Simulation summary

formula	space group	case	functional	remark	result	experimental value
CdO2	P42/mnm	-	DD-RSH-CAM with spin-orbit coupling	-	calculated E_gap 3.9 eV	-
cubic FeLiSi₂	Fm3̄m	-	r²SCAN	-	density 4.62 g cm⁻³; energy above the convex hull of competing phases 194 meV/atom; cohesive energy E_c 3.98 eV per atom; density of states at the Fermi level 0.35 per eV per atom	-
tetragonal WTiCu₄Li₂Te₈	I4̄m2	-	r²SCAN	-	modulus of rigidity 11 GPa; Young's modulus 27 GPa	-
Ta2AgB3	Pmmn	-	r²SCAN+rVV10	-	mean atomic volume 11 Å3/atom	-
orthorhombic calcium metaniobate (CaNb₂O₆)	Pnma	-	HSE06, on the structure from r²SCAN, of the electrons alone, at long wavelengths	-	Δn (HSE06) 0.246; HSE06 refractive index 2.153	CaNb2O6 (fersmite, Pbcn): refractive index 2.18 (single crystal, greatest principal value)
orthorhombic TaAg₃S₄	Pnma	-	HSE06	relaxed again to a volume 9% larger than its try's, with a line 82% as strong at 397 cm⁻¹	HSE06 frequency of the most intense IR mode 380 1/cm	-
cubic TlTe₃(411) surface	Im3̄m	-	r²SCAN+rVV10	perhaps lowered by a distortion	γ_surf 0.2 J/m²	-
Nb3W2S10	P-3m1	-	r²SCAN	-	second-highest principal plasma energy divided by the highest 1; solar absorptance of a flat surface 66 %; daylight transmittance at a film thickness of 10 nm 62 %; quasi-static Q_LSPR (−ε_1/ε_2) at 633 nm 0.00; reflectance at 633 nm 25 %; absolute reflectance anisotropy between polarizations at 633 nm 3 points	-
Ga3Mo2S7	P-6	-	evGW0 from r²SCAN	-	E_g^dir (evGW₀) 2.36 eV	-
trigonal ditantalum nitride (Ta₂N)	P3̄1m	-	a learned potential, harmonic, on a structure that the potential relaxed and DFT didn't	-	minimum optical mode frequency at Γ from a machine-learning force field (MLFF, imaginary modes negative) 114 1/cm; MLIP highest zone-center phonon frequency without the non-analytical correction 627 1/cm; MLIP-predicted frequency of the softest cell-doubling mode (negative for an unstable mode) 72 1/cm; imaginary soft-mode frequency from an ML potential (most negative value, 0 if none) 0 1/cm; MLIP maximum phonon frequency 633 1/cm; mean phonon frequency ⟨ω⟩ (MLIP) 301 1/cm	-
orthorhombic barium monogermanide (BaGe)	Cmcm	-	r²SCAN	-	bulk modulus B 32 GPa	-
cubic Cu₄Si	P2₁3	-	r²SCAN	-	average interband ε_2 from 800 to 2500 nm 51.2; mean absorption cross section per unit volume of a small sphere in water at wavelengths from 700 to 1350 nm 4.2 μm² per μm³; mean absorption cross section per unit volume of a small sphere in water at wavelengths from 400 to 700 nm 14.7 μm² per μm³	-
tetragonal molybdenum oxytetrafluoride (MoOF₄)	P4/n	(210) facet	r²SCAN	-	γ_surf 0.1 J/m²	-
rhombohedral ZnBiO₃	R3	-	r²SCAN	-	modulus of rigidity 34 GPa; Young's modulus 95 GPa	-
WBSe3	R3m	-	DD-r²SCANH with spin-orbit coupling	-	DD-r2SCANH minimum direct gap minus fundamental gap 0.17 eV	-
tetragonal Cd₃Cs₂Te₄	P4₂/mcm	-	Boltzmann equation in r²SCAN+rVV10	-	coherence fraction κ_C/(κ_P + κ_C) at 300 K in vdW-corrected r2SCAN 14 %; ratio of κ_L in the most conductive direction to that in the least conductive at 300 K (Boltzmann transport, r²SCAN) 1.39; minimum principal component of κ_ph(300 K) from the BTE at the r²SCAN level 0.54 W m-1 K-1; mean relative phonon linewidth at 300 K (dispersion-corrected r2SCAN) 3.7 %; mean κ_lat at T = 300 K obtained by solving the phonon Boltzmann equation with r2SCAN force constants 0.68 W m-1 K-1	-